Calculated properties

Task: estimate the HISS result for a vacancy of Hf in HfO2 [Pca21] (net spin 0 μB at charge -2 and 1 μB at charge -3, in a metastable form at charge -2) (remark: a lower electronic state was found; one charge is never the lowest (negative U); the carrier changes its orbital on the way; one vibration describes it poorly; from an extrapolated curve; such barriers missed their lab check, and real ones can be far lower).
Answer: classical thermal barrier for electron capture from the 1D configuration-coordinate model, starting charge state -2 0.02 eV

Task: estimate the r²SCAN on HSE06 geometries result for a defect pair of substitutional Mg on the In site and a vacancy on the In sublattice (Mg_In–V_In) in cubic In₂O₃ (charge 0, spin 1, on the In site with 6 O at a mean 2.18 Å and the In site with 6 O at a mean 2.19 Å, about C1 symmetry, nucleus: O with 1 O at 1.21 Å, 1.21 Å from the atom with the most spin).
Answer: CQ(¹⁷O) -9.53 MHz and spin-up minus spin-down electron count in the atom's Voronoi cell 0.908 electrons

Task: estimate the transition-state theory on r²SCAN-D4//PBE0-D3(BJ) result for the gas-phase reaction NbCl5 + H2O → NbCl4(OH) + HCl (remark: not checked against measurements; the barrier from the reactants' complex may be much higher).
Answer: log10 of the pseudo-first-order rate coefficient (s⁻¹) at 200 °C under 100 Pa of the co-reactant 2.4, log10 of the pseudo-first-order rate coefficient (s⁻¹) at 300 °C under 100 Pa of the co-reactant 2.5 and log10 of the pseudo-first-order rate coefficient (s⁻¹) at 400 °C under 100 Pa of the co-reactant 2.6

Q: What does optB88-vdW//rev-vdW-DF2 give for an adsorbed layer of 1,3-C6H8 on Ir(211) (1.09 nm² cell, chd: 1,3-cyclohexadiene) (remark: not checked against measurements; a forced packing, past saturation)?
A: The average E_ads at 3.7 adsorbates/nm², negative for exothermic adsorption is -1.69 eV.

Q: What does DFT-PBEsol give for the A step (close-packed, with a square microfacet) on the (111) surface of Cu [Fm-3m] (unreconstructed, one layer high, from the vicinal (335) surface with terraces 8.0 Å wide, for the Cu atom with 7 neighbours within 3.03 Å)?
A: The z − z_bulk (z along the outward normal of the vicinal surface) is -0.12 Å, the average change from bulk in the lengths of bonds to neighboring atoms is -1.9 % and the centre of the occupied d band (εd − EF) is -2.42 eV.

Q: What does r²SCAN-D4//ωB97X-D3(BJ) give for the gas-phase dissociative electron attachment e⁻ + NHtBu → tBu + NH⁻ (parent molecule: tert-butylaminyl radical) (remark: not checked against measurements)?
A: The 0 K thermochemical limit for the reaction is 2.81 eV.

Task: estimate the RPBE//rev-vdW-DF2 result for the CH₂NCH* fragmentation step giving CH₂N* + CH* on a θ-CuAl₂(001) slab terminated by Al.
Answer: Ea from the adsorbed reactant 1.50 eV

Task: estimate the PBE0-D3(BJ)/SMD//B3LYP-D4 result for the aqueous cleavage of the Si-O bond of SiF2-O in the ring SiF2O(SiH2O)3 (a cluster model of SiO2) by HF with H3O⁺ (3 further explicit waters, etchant at 1 mol/L, its parts already together, associative path) (remark: this method missed its lab check; the change with temperature is unreliable).
Answer: log10 of the per-bond transition state theory rate in s⁻¹ at 80 °C with 1 M preformed etchant complex 2.3

Task: estimate the DFT (r2SCAN) result for an O atom (bonded to 1 Ga and 2 Zn; 2.55 Å from the defect) at an O vacancy holding two H (charge 0; as two H on metals; the missing O was bonded to 2 In, 1 Ga and 1 Zn; nearest metals In at 2.1 Å, Zn at 2.2 Å, Ga at 2.3 Å, In at 2.6 Å and Zn at 3.0 Å) in amorphous InGaZnO4 (remark: not checked against measurements; a learned potential made the glass; with the core hole its sign may differ).
Answer: initial-state contribution to the O 1s binding energy shift from the average over O atoms in the defect-free film -0.19 eV and initial-state oxygen 1s core-electron binding energy minus that of the same atom without the defect 0.09 eV

Task: estimate the r²SCAN-D4/SMD//B3LYP-D4 with no outer waters result for the aqueous equilibrium [Fe(H2O)6]³⁺ + C4H4O4²⁻ ⇌ [Fe(C4H5O4)(OH)(H2O)4]⁺ + H2O (ligand, in any protonation state: succinate) (remark: the same calculation in ωB97M-V/SMD missed its lab check; the method's mean absolute error on like measurements is 8.8 log units).
Answer: common logarithm of the equilibrium binding constant at 25 °C 30.2

Q: What does HISS + transition-state theory with a kT/h prefactor give for V_O near the orthorhombic Hf₀.₅Zr₀.₅O₂(100)/amorphous SiO₂ interface (1.8 Å into the amorphous SiO2 from interface 1, total charge 0, reaction: Si-Si + H2 → Si-H + H-Si) (remark: one path at one site in one model; may include a change elsewhere in the stack; the products have a lower arrangement; not checked against measurements)?
A: The log10(k_rev/s⁻¹) with zero-point energy correction at 125 °C is -14.9 and the log10(k_rev/s⁻¹) with zero-point energy correction at 400 °C is -3.3.

Q: What does ωB97M-V//ωB97X-D3(BJ) give for the gas-phase dissociation Rh(EtCp)(CO)2⁻ → Rh(EtCp)(CO)⁻ + CO (remark: not checked against measurements)?
A: The dissociation energy (T = 0 K) is 1.13 eV.

Task: estimate the HISS result for an N vacancy with added H near the interface of pseudomorphic Al0.25Ga0.75N on GaN(0001) (1.6 Å into the GaN from interface 1, the Ga face, (0001), of GaN against Al0.25Ga0.75N) (remark: one site in one model; a metastable level in HSE06; the passivant doesn't stay bonded at the defect; its depth differs with its charge; the same calculation in HSE06 missed its lab check).
Answer: ε(+2/+1) − E_VBM, GaN 3.01 eV

Task: estimate the PBEsol ΔSCF on r²SCAN geometries result for an O atom (bonded to 2 Si at 1.64 to 1.70 Å with an angle of 102°; 3.6 Å from the defect's centre; 3.2 Å into the amorphous SiO2 from the electrode's outer plane) at Cl on O's site (2.0 Å into the amorphous SiO2 from the electrode's outer plane) in a stack of amorphous SiO₂ layer between (110)-oriented molybdenum electrodes with an additional 1.8 oxygen atoms per square nanometre (remark: atoms' shifts narrowly missed their lab check; one small model of the interface; the stack has a lower, rebuilt form; includes a wider rearrangement of the stack; atoms move off their sites; a final state screened by an electron from the metal, up to 1 eV under the poorly screened one; the shift's zero is unsure by a few tenths of an eV).
Answer: EB(O 1s) − ⟨EB⟩(O 1s in defect-free amorphous SiO₂, 3–5.5 Å from the metal) -1.33 eV, initial-state term of ΔEB(O 1s) relative to the mean EB at 3–5.5 Å from the metal in defect-free amorphous SiO₂ -0.14 eV and final-state relaxation contribution to the O 1s BE shift relative to the average for atoms 3 to 5.5 Å from the metal in pristine amorphous SiO₂ -1.19 eV

Task: estimate the r²SCAN+rVV10 result for the etch step *Al + *OH + HF(g) → *Al-F + H2O(g) (HF turning OH into H2O; once the site has reacted with 1 HF) on bare α-Al2O3(0001) (1.37 nm² cell) (remark: a surface atom is also pulled from its site).
Answer: ΔE_ZPE for the reaction, from isolated reactants to isolated products -0.04 eV

Task: estimate the rev-vdW-DF2 result for the cyclic surface species cyclo[C(CCH)CCHCHCH] on the mixed aluminum/nickel-terminated NiAl(110) face (remark: this method missed its lab check).
Answer: reaction energy of formation from gaseous CH₄ and gaseous H₂ 9.06 eV

Task: estimate the transition-state theory on r²SCAN+rVV10 result for the reaction RuO4 → RuO3* + O* at a full inhibitor layer of HCOOH (bound by HCOOH → CHO2* + ½ H2; 5.6 per nm²), less one molecule per cell, on pristine TiN(100) (1.78 nm² cell, gas at 10 Pa) (remark: not checked against measurements; with estimated vibrations).
Answer: Arrhenius activation energy at 250 °C, relative to the adsorbed state 0.72 eV, lg(A/s⁻¹) for the forward reaction of the adsorbed reactant, T = 250 °C 13.2, log10 of the rate constant from the adsorbed state in s⁻¹ at 250 °C 6.2, log10(k_−1/s⁻¹) for the reverse step at 250 °C 11.7 and log10(forward TOF / s⁻¹) at 250 °C, without the back reaction 4.2

Task: estimate the DFT (r2SCAN) result for polar orthorhombic (Pca21) Hf0.5Zr0.5O2 with Fe on 12.5% of the cation sites and compensating vacancies on 3.12% of the O sites (stress-free, one quasi-random Hf14Zr14Fe4O62 cell) (remark: not checked against measurements).
Answer: lattice parameter a 5.265 Å, b lattice parameter 5.032 Å and c lattice parameter 5.078 Å

Task: estimate the ωB97M-V//PBE0-D3(BJ) result for the gas-phase reaction AlH2(dmap) → AlH2(CH3NCH2CH(CH3)O) + CH3 (dmap: 1-dimethylamino-2-propoxide) (remark: not checked against measurements).
Answer: reaction enthalpy at 298 K 328.9 kJ/mol

Q: What does r²SCAN+rVV10 give for tetragonal (P42/nmc) ZrO2 with Ge on 6.25% of the cation sites, with the dopants filling adjacent cation planes in turn, normal to the polar phase's b axis (stress-free, Zr30Ge2O64 cell) (remark: not checked against measurements)?
A: The average high-frequency dielectric constant ε∞ is 5.05.

Q: What does r²SCAN-D4//ωB97X-D3(BJ) give for the gas-phase reaction TiI₄ + HCOOH → Ti(HCOO)I₃ + HI (remark: the same calculation in ωB97M-V missed its lab check on transition metals' reaction enthalpies)?
A: The enthalpy of reaction at 298 K is 12.3 kJ/mol.

Task: estimate the rev-vdW-DF2 result for the dissociation of adsorbed BF₂ into adsorbed BF and F on Mo(110) (remark: not checked against measurements).
Answer: reaction energy with each species adsorbed separately -0.52 eV

Q: What does scalar-relativistic Hartree-Fock give for an isolated pair of neutral Cl and W atoms (lowest electronic state found, relative to the separate atoms) (remark: not checked against measurements)?
A: The pair interaction energy at an interatomic distance of 0.7 Å is 559.9 eV, the pair interaction energy at an interatomic distance of 0.8 Å is 344.8 eV and the pair interaction energy at an interatomic distance of 0.9 Å is 215.6 eV.

Task: estimate the ωB97M-V//ωB97X-D3(BJ) result for the gas-phase dissociative electron attachment e⁻ + AcOtBu → (CH3)3COC(O)CH2 + H⁻ (parent molecule: tert-butyl acetate) (remark: not checked against measurements).
Answer: 0 K thermochemical limit for the reaction 3.42 eV